compound, space group, system, theory, remark, result
N out-diffusion at the Mo(110) surface, -, "1.8 N atoms/nm², from its most stable site 2.15 to 4.3 Å deep to that up to 2.15 Å deep", rev-vdW-DF2, -, overall activation energy (no ZPE) 1.12 eV; ZPE correction to the activation energy -0.02 eV; kinetic prefactor (300 °C) 6.7e+12 s⁻¹
Mo(CO)2(NO) → Mo(CO)2 + NO (gas phase), -, -, ωB97M-V//ωB97X-D3(BJ), "not checked against measurements; unsure, as CCSD(T) disagrees; a ground state's spin is unsure", bond dissociation energy (BDE) at 0 K 2.45 eV
a free-standing (011) film of 5 cation layers cut from polar orthorhombic (Pmn21) HfO2, -, "indexed on a 3.4 × 5.1 × 3.8 Å cell, at +1.5% biaxial strain, bare", r2SCAN+rVV10, not checked against measurements, average cation Bader charge in cation layer 1 (counted from the positive polar surface) 2.65 e; average cation Bader charge in cation layer 2 (counted from the positive polar surface) 2.67 e; average cation Bader charge in cation layer 3 (counted from the positive polar surface) 2.67 e; average cation Bader charge in cation layer 4 (counted from the positive polar surface) 2.67 e; average cation Bader charge in cation layer 5 (counted from the positive polar surface) 2.65 e
"NH2/NH-terminated β-Si3N4(0001) (6.0 NH2 nm⁻², 6.0 NH nm⁻²)", -, "reaction N-GaMe2* + NH3 → N-GaMe(NH2)* + CH4 (co-reactant's ligand exchange; following N-H* + GaMe3 → N-GaMe2* + CH4; the grafted Ga is bonded to one N and one NH2 of the surface), 1.50 nm² cell", ωB97M-V//r2SCAN+rVV10 with a CCSD(T) cluster correction, r2SCAN+rVV10 missed its lab check on barriers, Ea from the adsorbed state 1.77 eV; apparent activation energy (TS relative to the separated reactants) 1.34 eV; reverse activation energy from an intermediate 2.13 eV
WSi2, -, "step along [1-10] on the (110) surface, C11b structure, unreconstructed, one layer high, from the vicinal (1 1 -1) surface with terraces 7.8 Å wide, lowest-energy edge termination in PBEsol at midway chemical potentials, whose least coordinated atom is Si with 5 neighbours, with 1 more Si atom per period than the crystal and its terraces would have", LDA on rescaled PBEsol geometries, the same calculation in r2SCAN+rVV10 missed its lab check; not converged with the slab's thickness or the k-mesh; the unreconstructed terrace may be unstable against steps, E_step per period (μ halfway between the pure-element limits) -120 meV; E_step per unit length (μ midway between the pure-element limits) -26.6 meV/Å; formation energy per step period at the chemical potential of elemental tungsten 204 meV; formation energy per step period at the chemical potential of elemental silicon -444 meV
C2H4 adsorbed on Si-terminated Mo3Si(110), -, -, r2SCAN+rVV10//rev-vdW-DF2, the same calculation in rev-vdW-DF2 missed its lab check, ΔE_ads (negative for stable adsorption) -0.88 eV; formation energy referenced to gas-phase CH4 and H2 1.74 eV
gas-phase reaction Sc(OiPr)3 + H2O → Sc(OH)(OiPr)2 + iPrOH, -, -, transition-state theory on ωB97M-V//PBE0-D3(BJ), not checked against measurements; the saddle lies below the separated products; the reactants first form a complex; the barrier from the reactants' complex may be much higher, log10 of the rate per molecule in s⁻¹ at a co-reactant partial pressure of 100 Pa and 400 °C 6.2
C, Fd-3m, "slip by 1/2[110] on (001), between atomic planes 0.89 Å apart", PBEsol on r2SCAN geometries, not checked against measurements, γ_usf with in-plane atomic positions held fixed and relaxation along the plane normal 15251 mJ/m²
α-quartz SiO2, P3221, "Nb on Si's site, charge -1, spin 1, about C2 symmetry, nucleus: O with 1 Si at 1.58 Å and 1 Nb at 2.02 Å, 2.02 Å from the atom with the most spin, mean of 2 alike", DFT-HSE06, -, isotropic hyperfine parameter a for ¹⁷O 2.27 MHz; uniaxial hyperfine constant b of the oxygen-17 nucleus (A∥ = a + 2b) 2.94 MHz; ¹⁷O NQCC -2.83 MHz; electric field gradient asymmetry parameter 0.48; net unpaired spin inside the atomic Voronoi polyhedron 0.104 electrons; atomic p spin population ρp (PAW sphere) 0.037 electrons
amorphous Al2O3 film surface with an areal OH density of 7.2/nm², -, "reaction [C4H9O3P]H* + MoO2Cl2 → [C4H9O3P]MoO2Cl* + HCl at a full inhibitor layer of butylphosphonic acid (bound by BuPO3H2 + OH* → PC4H10O3* + H2O; 5.4 per nm²), less one molecule per cell,, 1.11 nm² cell", r2SCAN+rVV10, not checked against measurements; one patch of a glass that a learned potential made; the reference layer relaxed to a lower form; the slab has a lower form, "reaction energy with the products still adsorbed, referenced to the separated reactants -0.39 eV; ΔE_rxn (separated reactants → separated products) -0.45 eV"
a-InGaO (In:Ga = 1:2), -, "In atom (with a share of the trapped electrons; neighbours O at 2.14, 2.24, 2.37, 2.41 and 2.47 Å; nearest metal In at 2.72 Å; 2.52 Å from the defect) at an O vacancy holding one H (charge -1; as H on metal; the missing O was bonded to 2 In and 2 Ga; nearest metals Ga at 1.9 Å, Ga at 2.4 Å, In at 2.5 Å, In at 2.6 Å and In at 2.7 Å)", HSE06 ΔSCF on r2SCAN geometries, "not checked against measurements; a learned potential made the glass; metals trap two of the electrons, and in HSE06 such forms are almost never as stable as charge +1; without the cell's charged background, about 0.2 eV higher per unit of positive charge", In 3d core-level binding energy shift relative to the In average in the defect-free film 0.05 eV
W(CO)6 on Si(100)-(2×1) with each dimer atom capped by a single Cl, -, "coverage 0.85 per nm², intact", r2SCAN+rVV10, -, "Bader charge on the adsorbate (net, positive for electron loss) -0.03 e; adsorption-induced vacuum level shift -0.02 eV"
direct dissociation of CN* to adsorbed C and adsorbed N over Cu(111), -, -, r2SCAN+rVV10//rev-vdW-DF2, the same calculation in rev-vdW-DF2 missed its lab check; the surface itself rearranges, activation barrier relative to the adsorbed reactant 3.77 eV
dissociative attachment process e + WO2(NH2) → O⁻ + WO(NH2) in the gas phase, -, -, r2SCAN-D4//ωB97X-D3(BJ), not checked against measurements, thermodynamic energy threshold E_thr at 0 K 6.20 eV
ML SnS (SnS structure), -, "at -2% strain along the armchair axis with the other axis held, relaxed from a polar start", DFT-r2SCAN, not checked against measurements, VB edge position relative to E_vac on the upper side -4.943 eV; conduction band edge Ec relative to the vacuum level on the upper side -3.059 eV
"the intermediate in the aqueous cleavage of the Si-N bond of Si(NH2)-NH at a corner of the cage Si4(NH)6, whose other corners bear H (a cluster model of silicon nitride) by OH⁻", -, "3 further explicit waters, etchant at 1 mol/L, associative path; at this point: adduct", B3LYP-D4/C-PCM, -, d(Si–N) for the bond to the leaving group 1.792 Å; interatomic distance between Si and O in the new bond 1.840 Å; entering group–reaction centre–leaving group bond angle 87 deg
the gas-phase dissociative ionization e⁻ + SiCl3(OH) → SiCl3 + OH⁺ + 2 e⁻, -, -, CCSD(T)//ωB97X-D3(BJ), not checked against measurements, thermodynamic energy threshold E_thr at 0 K 18.51 eV
a-InZnO (In:Zn = 1:3), -, "O atom (bonded to 1 In and 3 Zn at 1.96 to 2.34 Å), defect-free, quenched sample 4", DFT-r2SCAN, such values missed their lab check; a learned potential made the glass, ¹⁷O quadrupolar coupling constant C_Q 3.06 MHz; quadrupolar asymmetry parameter ηQ 0.60
non-crystalline InGaZnO4 formed by cooling at 3 kelvin per picosecond, -, "Zn atom (bonded to 4 O; 3.79 Å from the defect) at an O vacancy (charge +2; the missing O was bonded to 3 Ga; nearest metals Ga at 1.7 Å, Ga at 2.1 Å, Ga at 2.7 Å, Ga at 2.7 Å and In at 3.3 Å)", DFT-r2SCAN, such values missed their lab check; a learned potential made the glass; includes a lasting rearrangement of the glass, ⁶⁷Zn quadrupolar coupling constant C_Q 14.1 MHz; quadrupolar asymmetry parameter ηQ 0.58
the gas-phase dissociation HfCl2(OMe)2⁺ → HfCl2(OMe)⁺ + OCH3, -, -, ωB97M-V//ωB97X-D3(BJ), not checked against measurements, dissociation energy (T = 0 K) 2.27 eV
atomic C on the Si-terminated CoSi2(111) surface, -, "2.0 C atoms/nm², most stable site", BEEF-vdW on rescaled rev-vdW-DF2 geometries, the same calculation in rev-vdW-DF2 missed its lab check on pure metals; the thin clean slab is slightly more stable with its upper planes slid, ΔE_ads(C) vs. CH4(g) − 2 H2(g) (< 0 exothermic) 3.27 eV
reaction Ir(Me-amd)(CO)2* → Ir(CO)2* + Me-amd* on Al/Ir-terminated IrAl(110), -, "Me-amd: N,N'-dimethylacetamidinate", harmonic transition-state theory on RPBE//rev-vdW-DF2, -, log10 of the forward rate constant in s⁻¹ at 200 °C 10.7; log10 of the forward rate constant in s⁻¹ at 300 °C 11.0; log10 of the forward rate constant in s⁻¹ at 400 °C 11.3; log10 of the reverse reaction rate per site in s⁻¹ at unit coverages and 300 °C 4.0; log10 of the reaction probability per incident gas molecule at 300 °C -2.4
OH⁻-induced splitting of Si(OH)3-NHCH3 (SiCN model cluster) at its Si–N bond under aqueous conditions, -, "3 further explicit waters, etchant at 1 mol/L, an alternative to the lowest path found, associative path", LC-ωPBE-D3(BJ)/SMD//B3LYP-D4, this method missed its lab check; ωB97M-V's Si-N barriers are far below those from measured etch rates, Gibbs free energy barrier at 25 °C (largest rise from the reactants or any preceding minimum) 53.9 kJ/mol
the aqueous cleavage of the Si-O bond of SiF3-OSiH3 (a cluster model of SiO2) by water, -, "3 further explicit waters, in pure water, associative path", LC-ωPBE-D3(BJ)/SMD//B3LYP-D4, this method missed its lab check, "Gibbs free energy of association of the separated reactants into the reactant complex at 25 °C 24.6 kJ/mol; relative Gibbs energy of TS1 (Si-O formation, 25 °C, separated reactants taken as zero) 30.4 kJ/mol; relative free energy ΔG of the adduct IM1 at 25 °C (separated reactants taken as zero) 8.3 kJ/mol; ΔG(IM2) relative to isolated reactants (adduct, T = 25 °C) 2.6 kJ/mol; relative Gibbs energy of TS3 (Si-O scission and H transfer, 25 °C, separated reactants = 0) 32.1 kJ/mol; Gibbs free energy of the product complex relative to the separated reactants at 25 °C 12.8 kJ/mol"
zinc-blende InAs, F-43m, Sr on In's site, DD-RSH-CAM, "not converged with the cell's size; spin-orbit coupling matters here, and is left out; a charge may not be stable; this method missed its lab check", (0/+1) defect level above the top of the valence band 0.05 eV; (0/+1) defect level below the bottom of the conduction band 0.49 eV
rhombohedral NaSn2As2, "R-3m, No. 166", r2SCAN structure, PBEsol + Boltzmann transport with a constant mean free path, "not checked against measurements; without dispersion, so weakly bound layers or chains may lie too far apart", "transverse ordinary magnetoresistance Δρ/ρ0 (three-axis mean, B × mean free path = 100 T·nm) 0.91 %; transverse ordinary magnetoresistance Δρ/ρ0 (three-axis mean, B × mean free path = 1000 T·nm) 40 %; relative resistivity change from orbital motion in a longitudinal magnetic field, averaged over three axes at Bℓ = 100 T nm 0.55 %; relative resistivity change from orbital motion in a longitudinal magnetic field, averaged over three axes at Bℓ = 1000 T nm 24 %"
"orthorhombic Pca2_1 Hf0.5Zr0.5O2 doped with Ge on 6.25% of the cation sites, with uncompensated vacancies on 3.12% of the O sites", -, "stress-free, one quasi-random Hf15Zr15Ge2O62 cell", r2SCAN+rVV10, -, mean atomic charge of Ge from Bader analysis 1.34 e; mean atomic charge of Hf from Bader analysis 2.72 e; mean atomic charge of Zr from Bader analysis 2.68 e; mean atomic charge of O from Bader analysis -1.35 e
clean TiN(100) surface, -, "ordered monolayer of the amine C6H7N (R-NH2 → RNH2*, R = phenyl), 4.48 molecules per nm², 2 per cell", BEEF-vdW on rev-vdW-DF2 geometries, this kind of calculation missed its lab check; such changes were mostly too negative, work function change upon coating -0.97 eV
Cu monomer on Co(0001), -, unreacted with the surface, RPBE, the same calculation in r2SCAN+rVV10 missed its lab check, "energy gain on adsorption of an isolated atom, E(slab) + E(free atom) − E(adatom/slab) 2.52 eV"
tetragonal TiAlN2, "I41/amd, No. 141", "Sn substitutional on Ti (Sn(Ti)), an ordered alloy", RPBE on r2SCAN geometries, not checked against measurements, heat of solution of tin (references: bulk Sn and bulk Ti) 6.09 eV
isolated neutral Cu–Y atom pair, -, "lowest electronic state found, spin-unrestricted", scalar-relativistic Hartree-Fock, unlike r2SCAN's, excess of α over β electrons at an interatomic distance of 2.2 Å 2
an antiparallel bilayer of PtS2 on GaS sliding from AbbA BaC to AbbA CbA stacking, -, "sites lettered from the bottom, anions in capitals, strained to a common lattice", DFT (LDA), not checked against measurements, peak interlayer shear stress (out of AbbA CbA stacking) 601 MPa